Computed values

| Crystal | Case | Method | Remark | log10 of the pre-exponential factor for the reaction from the adsorbed state in s⁻¹ at 250 °C | log10 of the forward rate constant from the adsorbed state (s⁻¹) at 250 °C |
|---|---|---|---|---|---|
| pristine (100) surface of TiN | reaction [C7H8N]* + Ru(EtCp)2 → EtCp* + [C7H8N]Ru(EtCp) (Ru(EtCp)2 = bis(ethylcyclopentadienyl)ruthenium) at a full inhibitor layer of p-toluidine (bound by toluidine → C7H8N* + ½ H2; 5.6 per nm²), at a gas pressure of 10 Pa, in a 1.78 nm² simulation cell | transition-state theory on r2SCAN+rVV10 | not checked against measurements; a surface atom is drawn up, over an unknown barrier; an inhibitor lifts off the surface, over an unknown barrier; from a constrained structure, not a true saddle; its electronic state is in doubt; with estimated vibrations | 13.5 | -69.0 |
| bare Ru(0001) | reaction RuO4 → RuO3* + O* at a full inhibitor layer of 1-hexyne (bound by BuCCH → C6H9* + ½ H2; 6.3 per nm²), less one molecule per cell,, 1.57 nm² cell, gas at 10 Pa | transition-state theory on r2SCAN+rVV10 | not checked against measurements; a structure isn't fully relaxed; from a constrained structure, not a true saddle; the adsorbed precursor is ionized, so this holds only at about one per cell; the inhibitors move aside, over an unknown barrier; the top may be a constrained point on the way into the layer; with estimated vibrations | 12.1 | 9.2 |
| bare Cu(111) slab | reaction [C4H7O2]* + Ru(EtCp)2 → EtCp* + [C4H7O2]Ru(EtCp)* (Ru(EtCp)2 = bis(ethylcyclopentadienyl)ruthenium) at a full inhibitor layer of butanoic acid (bound by nPrCOOH → C4H7O2* + ½ H2; 6.1 per nm²), less one molecule per cell,, at a gas pressure of 10 Pa, in a 1.48 nm² simulation cell | transition-state theory on r2SCAN+rVV10 | not checked against measurements; a surface atom is drawn up, over an unknown barrier; from a constrained structure, not a true saddle; with estimated vibrations | 13.9 | -42.8 |
| hydroxylated monoclinic HfO2(-111), with 2.3 terminal OH and 2.3 bridging OH per nm² | reaction O-H* + Ru(dmbd)(CO)3 → O-Ru(CO)3(dmbd·H)* (Ru(dmbd)(CO)3 = tricarbonyl(2,3-dimethylbutadiene)ruthenium), 1.31 nm² cell, gas at 10 Pa | transition-state theory on r2SCAN+rVV10 | this method missed its lab check on sticking probabilities; a lower path may exist; with estimated vibrations | 11.8 | -5.7 |